Calculated properties

amorphous In-Ga mixed oxide with a molar In-to-Ga ratio of 2:1, O atom (bonded to 3 In; to 4 In without the defect; 2.52 Å from the defect) at interstitial H (charge -1; as H on metal; nearest metals In at 1.8 Å, In at 1.9 Å, In at 2.9 Å, In at 3.0 Å and Ga at 3.7 Å) / DFT (r2SCAN) (remark: not checked against measurements; a learned potential made the glass; usually not the lowest form at this charge; without the cell's charged background, about 0.2 eV higher per unit of positive charge; with the core hole its sign may differ) / ΔE<sub>B</sub>(O 1s, initial state) with respect to the pristine-film O average -0.73 eV / O 1s BE shift (initial state only, same atom, defective minus pristine) -0.35 eV
θ-alumina, nearest-neighbor Sc<sub>Al</sub>–V<sub>Al</sub> pair, in the lowest form on its migration path / DFT-PBEsol (remark: a rival form or path lies close; not checked against measurements) / Ω<sub>rel</sub> for q = -3 with E<sub>F</sub> at the valence-band maximum 5.8 Å3 / V<sub>rel</sub> (q = -3, E<sub>F</sub> = CBM) -15.8 Å3
aqueous oxidation of the Ge-Ge bond of Ge(OH)2-Ge on an edge of a ten-atom cage cut from germanium and capped with H, as on a (100) face (a cluster model of germanium) by HO2⁻, 3 further explicit waters, etchant at 1 mol/L, multistep oxidation / ωB97M-V/SMD//B3LYP-D4 (remark: this method missed its lab check) / electronic energy of the reactant complex relative to the isolated reactants -59.2 kJ/mol / relative electronic energy of TS1 (Ge–O bond forming, separated reactants = 0) -40.3 kJ/mol / electronic energy ΔE of the addition intermediate referenced to the free reactants -65.3 kJ/mol / electronic energy of transition state 2 with respect to the isolated reactants, Ge-O formation, Ge-Ge cleavage, O-O cleavage and H transfer 3.8 kJ/mol / ΔE<sub>elec</sub> of the product complex vs. separated reactants -424.0 kJ/mol
the gas-phase dissociation ZrF4(PH3) → ZrF3(PH3) + F / CCSD(T)//ωB97X-D3(BJ) (remark: not checked against measurements) / bond cleavage energy at 0 K 6.79 eV
Al,Gd-codoped polar orthorhombic (Pca2_1) HfO<sub>2</sub> with Al on 6.25% and Gd on 6.25% of the cation sites and compensating vacancies on 3.12% of the O sites, stress-free, one quasi-random Hf28Al2Gd2O62 cell / DFT-PBEsol (remark: not checked against measurements; the polar phase is strongly distorted) / mean high-frequency relative permittivity 4.97
a bilayer of GaSe-type Ga2SSe (S-Ga-Ga-Se from the bottom) on H-MoTe2 in AbA BccB stacking, sites lettered from the bottom, anions in capitals, strained to a common lattice / optB86b-vdW (remark: not checked against measurements) / calculated E<sub>g</sub> 1.0 eV
α-Bi2Se3, Ir incorporated on the Bi sublattice / hybrid DFT (HSE06) (remark: this method missed its lab check) / only stable charge state q 0.00 e
the reaction Mo(CH2CHCH2)4* + O* → Mo(CH2CHCH2)3* + CH2CH(CH2)O* on Mo(110) precovered with 9.1 O per nm², 1.75 nm² cell / harmonic transition-state theory on RPBE//rev-vdW-DF2 (remark: the barrier may be far too high, as the path may not begin at the reactant's lowest pose; the path's real top is probably higher; only an estimate, as no saddle converged; may be too fast, as any rise to the separated fragments isn't counted) / base-10 logarithm of the per-site forward rate constant in s⁻¹ at 200 °C and unit coverages -19.0 / base-10 logarithm of the per-site forward rate constant in s⁻¹ at 300 °C and unit coverages -13.3 / base-10 logarithm of the per-site forward rate constant in s⁻¹ at 400 °C and unit coverages -9.2
reaction C6H6* → cyclo[CCHCHCHCHCH]* + H* on Si/Ti-terminated C54-TiSi2(131) (axes a < b < c) / harmonic transition-state theory on rev-vdW-DF2 (remark: this method missed its lab check on barriers) / log10 of the forward rate coefficient in s⁻¹ at 200 °C -0.1 / log10 of the forward rate coefficient in s⁻¹ at 300 °C 2.1 / log10 of the forward rate coefficient in s⁻¹ at 400 °C 3.7 / log10 of the reverse rate constant in s⁻¹ at 300 °C, per site at unit coverages 2.5 / log10 γ at 300 °C, γ = reaction probability per gas-surface collision -2.4
adsorbed SiH<sub>3</sub>CH<sub>3</sub> on a CoSi(100) surface terminated by cobalt and silicon and already carrying 2.6 acetylacetonate ligands per square nanometer, 1.56 nm² cell, acac: acetylacetonate / rev-vdW-DF2 (remark: this method missed its lab check on clean surfaces; it may split as it lands; the clean surface's cell may differ in width; it binds differently on the clean surface) / change in adsorption energy relative to the clean surface (positive = weaker binding) 0.86 eV
free-standing (11-20) film of 8 cation layers cut from hexagonal (P-3m1) La<sub>2</sub>O<sub>3</sub>, indexed on a 3.9 × 3.9 × 6.1 Å cell, with 2 HF taken up on each face per 41 Å² cell / one-shot HSE06 on r2SCAN+rVV10 orbitals and geometries (remark: not checked against measurements; sensitive to the arrangement of H; the k-mesh can miss a band edge) / mean electron affinity χ of the two faces, referenced to the bulk conduction band minimum 0.48 eV
CuAu-ordered Ga<sub>0.5</sub>Al<sub>0.5</sub>As, point defect B<sub>i</sub>, an ordered alloy / DD-RSH-CAM (remark: a lower state may be missing; a charge may not be stable; this method missed its lab check) / trap level E<sub>t</sub> − E<sub>v</sub> (+1/0) 1.35 eV / trap depth E<sub>c</sub> − E<sub>t</sub> (+1/0) 0.66 eV / trap level E<sub>t</sub> − E<sub>v</sub> (0/-1) 1.36 eV / trap depth E<sub>c</sub> − E<sub>t</sub> (0/-1) 0.65 eV
HfZrO4 (Pc), Al on Hf's site next to Ta on Hf's site, polar orthorhombic phase, Hf and Zr in alternate (001) planes, charge -1, spin 1/2, about C1 symmetry, nucleus: O with 1 Al at 2.05 Å, 2 Zr at 2.15 to 2.31 Å and 1 Ta at 2.26 Å, 2.26 Å from the atom with the most spin / PBEsol on HSE06 geometries / isotropic hyperfine parameter a for ¹⁷O 0.79 MHz / uniaxial hyperfine constant b of the oxygen-17 nucleus (A∥ = a + 2b) -3.80 MHz / ¹⁷O C<sub>Q</sub> -1.19 MHz / site spin magnetisation (Voronoi-cell integration) 0.038 electrons
AlIr (Pm-3m), Cu diffusing by the vacancy mechanism, on Ir's site, paired with a vacancy of Ir / optB86b-vdW on r2SCAN geometries (remark: the same calculation in r2SCAN missed its lab check; may not be converged with the cell's size; an upper bound) / diffusion activation energy at constant vacancy concentration 4.32 eV
zinc-blende ZnS (F-43m), Ni on Zn's site, net spin 2 μB at charge 0 and 1 μB at charge -1 / DD-r2SCAN (remark: such values missed their lab check) / vertical emission energy for radiative capture of an electron by the defect in charge state 0 0.89 eV / vertical photoionization energy for electron emission from charge state -1 1.42 eV / classical (Franck-Condon) emission energy for radiative hole capture at charge -1 2.52 eV / vertical valence-band-to-defect transition energy, initial charge 0 3.04 eV
the reaction CoCl2* → CoCl* + Cl* on Si-terminated CoSi2(111) precovered with 3.6 N(CH3)2 per nm², 1.12 nm² cell / optB88-vdW//rev-vdW-DF2 (remark: this method puts whole depositions too far uphill) / reaction energy with each species adsorbed separately -0.66 eV